Computed values

SevenNet-l3i5 (machine-learned potential) run on indium manganese titanium sulfide (In₂MnTi₂S₆) (C2/m, No. 12) finished: formation energy = -0.90 eV/atom
v2-sregTM run on WAlO4 (Cmmm), Lu substituting for W, 25% Lu finished: near-Fermi-level density of states (DOS, window half-width ≈ 0.4 eV) = 0.127 states/eV per atom
HSE06 run on (001)-oriented intermetallic Sc₅Rh₆Ga surface (Immm, No. 71), 6.7 Å thin film (remark: doubtful: it includes the strain energy of another functional's geometry) finished: γ_surf = 1.88 J/m^2
r2SCAN+rVV10 run on Sb₄Te₃ (R-3m, No. 166), Cr_{Sb} center (3-fold site), on 1 of 16 sublattice sites finished: total magnetization of the cell = 3 Bohr magnetons, highest spin moment of any atom = 3.700 Bohr magnetons
r2SCAN run on (100)-oriented intermetallic Ni₂InSn₂ surface (Pmmn, No. 59), 4.4 Å thin film finished: calculated energy gap = 0.00 eV
PET-OMat-S (machine-learned potential) run on (11-20)-oriented B₃P₂As surface (P3m1, No. 156), 4.9 Å thin film finished: γ_surf = 1.68 J/m^2
r2SCAN run on La2PAs (R-3m), (11-20) surface, 6.4 Å film finished: γ_surf = 1.35 J/m^2
PBEsol run on Al₄CO₄ (Cmc2₁, No. 36) finished: calculated energy gap = 3.77 eV
r2SCAN+rVV10 run on iron aluminum germanide (Fe₂AlGe) (Pm-3m, No. 221), Al_{Ge}× center (site 2 of 2), 32-atom supercell, referenced to the pure elements (remark: doubtful: it includes the strain energy of another functional's geometry) finished: formation energy E_f = -0.95 eV
r2SCAN run on intermetallic Co₄ZnGa₃ (P4/mmm, No. 123), V_{Zn}× center, 32-atom supercell, referenced to the pure elements finished: formation energy E_f = 2.50 eV
LDA run on Mg4La2PdPt (Amm2) finished: near-Fermi-level density of states (DOS, window half-width ≈ 0.4 eV) = 0.598 states/eV per atom
r2SCAN+D3(BJ) run on In₃GaSe₃S (Pm, No. 6) finished: avg. interlayer spacing = 8.308 Å
v2-sregTM run on (110)-oriented intermetallic Zr₂RuPd surface (P4/mmm, No. 123), 4.6 Å thin film finished: near-Fermi-level density of states (DOS, window half-width ≈ 0.2 eV) = 0.729 states/eV per atom
LDA run on ordered W₀.₅Mo₀.₅S₂, V_{Mo}× center in a sheet, 24-atom supercell, referenced to the pure elements (remark: doubtful: it includes the strain energy of another functional's geometry) finished: formation energy E_f = 7.54 eV
r2SCAN run on indium sulfide (In₂S₃) (Fddd, No. 70), (010) surface plane, 5.4 Å thin film finished: γ_surf = 0.23 J/m^2
N12-SX run on lanthanum tantalum oxide (LaTaO₄) (I4₁/a, No. 88), (001) surface plane, 11.5 Å thin film finished: EA = 1.82 eV
PBEsol run on (100)-oriented ordered PtGe₀.₅Si₀.₅ surface (Pmma, No. 51), 7.3 Å thin film finished: near-Fermi-level density of states (DOS, window half-width ≈ 0.2 eV) = 0.275 states/eV per atom
r2SCAN run on intermetallic Pt₈PdAl₂ (C2/m, No. 12) finished: V/N = 14.9 Å³ per atom
HSE06 run on intermetallic Ag₈Al (I4/mmm, No. 139) finished: near-Fermi-level density of states (DOS, window half-width ≈ 0.2 eV) = 0.233 states/eV per atom
MACE-MPA-0 (machine-learned potential) run on Bi2Ge3O9 (P63/m), Ir substituting for Bi, 1 in 4 finished: energy of substitution = 4.68 eV
HSE12 run on CsVSSe2 (P-1), (100) surface, 10.9 Å film (remark: doubtful: this k-mesh is coarse for a metal) finished: EA = 3.24 eV
optB86b-vdW run on CuGeAsS (R3m), (11-20) surface, 9.6 Å film (remark: doubtful: it includes the strain energy of another functional's geometry) finished: γ_surf = 0.73 J/m^2
r2SCAN run on (100)-oriented intermetallic MnNiCu₂ surface (I-4m2, No. 119), 5.4 Å thin film (remark: doubtful) finished: near-Fermi-level density of states (DOS, window half-width ≈ 0.2 eV) = 0.475 states/eV per atom, spin polarization ratio near the Fermi energy = -15.39 %
PBEsol run on La₆SbTe₃S₂ (C2/m, No. 12) finished: near-Fermi-level density of states (DOS, window half-width ≈ 0.4 eV) = 0.535 states/eV per atom, modulus of rigidity (Hill average) = 32.68 GPa, Young's modulus (Voigt–Reuss–Hill average) = 84.31 GPa, ν (Hill average) = 0.290, aggregate compressional wave velocity V_P = 4.128 km/s, transverse elastic wave velocity in the polycrystal = 2.246 km/s
HSE06+D3(BJ) run on tin selenide (Sn₂Se₃) (R-3m, No. 166), two-dimensional structure, 3-layer finished: near-Fermi-level density of states (DOS, window half-width ≈ 0.2 eV) = 0.295 states/eV per atom
r2SCAN run on ScIrAl2, (001) film, about 14 Å thick (on the ordered crystal's own axes), with Ga for the outermost Al finished: near-Fermi-level density of states (DOS, window half-width ≈ 0.2 eV) = 0.508 states/eV per atom
r2SCAN+D3(BJ)-ATM run on lanthanum gallium oxide (La₃GaO) (C2/m, No. 12) finished: near-Fermi-level density of states (DOS, window half-width ≈ 0.4 eV) = 0.813 states/eV per atom
OFR2 run on Zn7HgSe2Te4S2 (P1) (remark: doubtful: it includes the strain energy of another functional's geometry) finished: formation energy = -0.56 eV/atom
BEEF-vdW run on Ca2PdAu (Fm-3m), (110) surface, 10.0 Å film finished: near-Fermi-level density of states (DOS, window half-width ≈ 0.2 eV) = 0.441 states/eV per atom
HSE06 run on HgSb2 (I41/amd) (remark: doubtful) finished: near-Fermi-level density of states (DOS, window half-width ≈ 0.2 eV) = 0.301 states/eV per atom
HSE06 run on tetragonal Pt₃Al (P4/mbm, No. 127), Pb_{Al} center, on 1 of 8 sublattice sites finished: near-Fermi-level density of states (DOS, window half-width ≈ 0.4 eV) = 0.426 states/eV per atom
MACE-MPA-0 (machine-learned potential) run on intermetallic CaAg₂Ga (R-3m, No. 166) finished: V/N = 21.9 Å³ per atom